Simulation summary

Task: estimate the r2SCAN+rVV10 and r2SCAN result for BaAg2SiSe4 [I222].
Answer: largest shear thickness coupling k2 0.3 %, largest clamped film e31f 0.14 C/m² and largest harvesting figure 0.16 GPa

Task: estimate the DFT-r2SCAN result for BiAgCa<sub>2</sub>S<sub>4</sub> [Fmm2, #42].
Answer: largest shear thickness coupling k2 24.4 %, largest clamped film e31f 1.33 C/m² and largest harvesting figure 4.6 GPa